Computed values

| Formula | Space group | Functional | Remark | Magnetic moment per atom [μ_B/atom] |
|---|---|---|---|---|
| pyrochlore Ru2Lu2O7 | - | r²SCAN+U | the magnetic order is undecided | 0.00 |
| CaSO4 | #141 | DFT-r2SCAN | - | 0.00 |
| AgZn3InS5 | P1 | DFT-HSE06 | - | 0.00 |
| Nb5Mo | C2/m | r²SCAN+rVV10 | - | 0.00 |
| Co7Mn | #225 | DFT-r2SCAN | - | 1.98 |
| hR24-WB3 | #166 | r²SCAN+rVV10 | - | 0.00 |
| Ir2Hg2O7 | #227 | DFT-r2SCAN | the magnetic order is undecided | 0.11 |
| Co2NiGe2 | Pmma | DFT-PBEsol | - | 0.00 |
| ScZr3BN3 | Pm-3m | DFT-r2SCAN | - | 0.00 |
| V2TiSe4 | #12 | DFT-r2SCAN | - | 0.00 |
| Ga8Rh3Y3 | #71 | DFT-r2SCAN | - | 0.00 |
| MoZn7Mg24Te32 | #111 | r²SCAN+rVV10 | the magnetic order is undecided | 0.06 |
| V4Ba3O13 | #15 | r²SCAN+U | - | 0.00 |
| Cu2B2Se3S | #5 | DFT-HSE06 | - | 0.00 |
| NbTiSbO6 | #14 | DFT-r2SCAN | - | 0.00 |
| SmPO4 | #14 | DFT-r2SCAN | 4f moments left out | 0.00 |
| NiTmB4 | #55 | DFT-r2SCAN | 4f moments left out | 0.00 |
| hexagonal GaS | - | optB86b-vdW | - | 0.00 |
| SnAuAgTe3 | #11 | r²SCAN+rVV10 | - | 0.00 |
| Zn8Hg7PbS16 | #1 | r²SCANh | - | 0.00 |
| FeSb2O6 | P42/mnm | DFT-r2SCAN | the magnetic order is undecided | 0.46 |
| CrCd7Hg8Te8S8 | #1 | r²SCAN+rVV10 | the magnetic order is undecided | 0.12 |
| Rh7Tm4Ge6 | #229 | DFT-r2SCAN | 4f moments left out | 0.00 |
| V3LiO8 | #11 | DFT-r2SCAN | - | 0.00 |